- antipolar orthorhombic (Pbca) Hf0.5Zr0.5O2 with Y on 6.25% of the cation sites and compensating vacancies on 1.56% of the O sites, clamped to the polar phase's (111) plane at +2% biaxial strain, in its own lowest orientation, one quasi-random Hf15Zr15Y2O63 cell: r²SCAN+rVV10 average Bader charge per Y atom 2.25 e, average Bader charge per Hf atom 2.73 e, average Bader charge per Zr atom 2.69 e, average Bader charge per O atom -1.36 e